| Formula | Symmetry | Theory | Remark | Result |
|---|---|---|---|---|
| LaCeSi₃ | Cmcm, no. 63 | DFT (r2SCAN) | - | avg. Bader charge (La) 1.38 e; avg. Bader charge (Ce) 1.23 e; avg. Bader charge (Si) -0.87 e |
| Ge₃TeSe₂ | P2₁/m, no. 11 | r²SCAN+rVV10 | - | bulk modulus divided by modulus of rigidity 1.82; longitudinal speed of sound 2.99 km/s; S-wave velocity V_S 1.68 km/s; Debye sound velocity v_D 1.87 km/s; Debye temperature T_D 191 K; minimal lattice thermal conductivity (k_min) 0.42 W m-1 K-1 |
| TiIrZn₂ | Pmmn, no. 59 | DFT (r2SCAN) | - | reflectivity at 450 nm 51 %; reflectivity at 550 nm 53 %; reflectivity at 633 nm 60 %; reflectivity at 650 nm 60 % |
| Ca₃CoGa₃Ge₂ | P-62m, no. 189 | DFT (r2SCAN) | - | mean atoms-in-molecules (AIM) basin volume for Ca 13.5 Å3; mean atoms-in-molecules (AIM) basin volume for Co 19.0 Å3; mean atoms-in-molecules (AIM) basin volume for Ga 20.8 Å3; mean atoms-in-molecules (AIM) basin volume for Ge 28.5 Å3 |
| Rb₃Zn₂NiF₉ | P-3m1, no. 164 | r²SCAN+U | - | 2p orbital population per F atom (occupied states) 5.8; F 2p-band center vs. VBM (occupied states) -2.54 eV |
| Sc6Mg5Ge | Cmmm | DFT (r2SCAN) | - | C11 121 GPa; C12 0.1 GPa; C13 48.1 GPa; C22 117 GPa; C23 48.1 GPa; C33 75.3 GPa |
| Na₂Si₂O₅ | P2₁/c, no. 14 | DFT (r2SCAN) | - | electron DOS mass m_de 0.51 m_0; N_c at 300 K 9.2e+18 cm⁻³; energy difference between the first and second conduction bands 1.01 eV; valence-band hole effective mass 12 m_0; hole DOS effective mass 15 m_0; effective DOS N_v (T = 300 K) 1.5e+21 cm⁻³ |
| C₁₀H₅BrO₃ | P-1, no. 2 | r²SCAN+rVV10 | - | electron DOS mass m_de 5.9 m_0; N_c at 300 K 3.6e+20 cm⁻³; energy difference between the first and second conduction bands 0.05 eV; valence-band hole effective mass 7.9 m_0; hole DOS effective mass 6.7 m_0; effective DOS N_v (T = 300 K) 4.4e+20 cm⁻³ |
| Y₄MgV₃O₁₂ | P-1, no. 2 | r²SCAN+U | - | C44 112 GPa; C55 88.0 GPa; C66 92.7 GPa; C14 -4.3 GPa; C15 0.4 GPa; C16 6.0 GPa |
| Y₂Ru₂B₂C | C2/m, no. 12 | DFT (r2SCAN) | - | volume 15 A^3/atom |
| C₁₂H₂₀Cl₂ORuS | P-1, no. 2 | r²SCAN+rVV10 | - | distance between the nearest hydrogen and carbon atoms 1.08 Å; C–C nearest-neighbor distance 1.40 Å; distance between the nearest oxygen and sulfur atoms 1.48 Å; distance between the nearest ruthenium and carbon atoms 2.19 Å; distance between the nearest ruthenium and chlorine atoms 2.41 Å |
| Zr₃IBr₇ | P3m1, no. 156 | r²SCAN+rVV10 | - | m_e* (∥ ab) 1.7 m_0; electron mass parallel to the c-axis 23 m_0 |
| Cs₃AgCa₂Cl₉ | P-3m1, no. 164 | r²SCAN+rVV10 | - | ΔH_f -2.2 eV per atom |
| Mn₂RuSi | F-43m, no. 216 | DFT (r2SCAN) | - | ΔH_f -0.4 eV per atom |
| Ba3In9Bi2 | Immm | DFT (r2SCAN) | - | bare conduction-electron plasma energy E_p 3.95 eV; minimum unscreened plasma energy over polarizations 2.93 eV; lowest plasmon frequency 10.44 eV; localised surface plasmon Q factor (−ε_1/ε_2) for 633 nm light 0.25; percentage of solar radiation absorbed by an opaque slab 36 %; visible light transmittance of a 10 nm film 22 % |
| CrAu5 | C2/m | DFT (r2SCAN) | - | ρλ product along the least favorable axis 19.1 ×10⁻¹⁶ Ω m² |
| CaPtGa₃ | I4mm, no. 107 | DFT (r2SCAN) | - | Fermi-level density of states g(E_F) in the presence of SOC 0.37 per eV per atom |
| SrYPt2P2 | P-3m1 | DFT (r2SCAN) | - | C11 222 GPa; C12 127 GPa; C13 53.1 GPa; C33 144 GPa; C44 42.2 GPa; C14 4.0 GPa |
| Tb₄Ir₇Ge₆ | Im-3m, no. 229 | DFT (r2SCAN) | - | Fermi-level density of states g(E_F) in the presence of SOC 0.34 per eV per atom |
| Ca5Pt4 | C2/m | DFT (r2SCAN) | metallic, and in good metals electrons carry most of the heat | bulk modulus divided by modulus of rigidity 2.76; longitudinal speed of sound 3.50 km/s; S-wave velocity V_S 1.73 km/s; Debye sound velocity v_D 1.94 km/s; Debye temperature T_D 201 K; minimal lattice thermal conductivity (k_min) 0.47 W m-1 K-1 |
| Ca₂Ag₃Zn₅ | P-4m2, no. 115 | DFT (r2SCAN) | - | plasma energy 5.59 eV; root-mean-square Fermi velocity 7.72 ×10⁵ m/s; bulk resistivity × electron mean free path 13.3 ×10⁻¹⁶ Ω m²; lowest plasma frequency ω_p 4.03 eV; largest intraband plasma frequency 6.23 eV; best-axis ρλ 10.9 ×10⁻¹⁶ Ω m² |
| La₂RuIr₃As₄ | P-4m2, no. 115 | DFT (r2SCAN) | - | plasma energy 3.21 eV; root-mean-square Fermi velocity 4.39 ×10⁵ m/s; bulk resistivity × electron mean free path 21.9 ×10⁻¹⁶ Ω m²; lowest plasma frequency ω_p 2.18 eV; largest intraband plasma frequency 3.62 eV; best-axis ρλ 17.2 ×10⁻¹⁶ Ω m² |
| PdPt₃Al₄ | R3, no. 146 | DFT (r2SCAN) | - | bare conduction-electron plasma energy E_p 3.03 eV; minimum unscreened plasma energy over polarizations 2.83 eV; lowest plasmon frequency 21.27 eV; localised surface plasmon Q factor (−ε_1/ε_2) for 633 nm light 0.07; percentage of solar radiation absorbed by an opaque slab 46 %; visible light transmittance of a 10 nm film 28 % |
| HfCoRhSn | F-43m, no. 216 | r²SCAN + spin-orbit coupling | - | Co orbital magnetic moment (spin quantization axis along a) 0.067 Bohr magnetons; Rh orbital magnetic moment (spin quantization axis along a) 0.026 Bohr magnetons |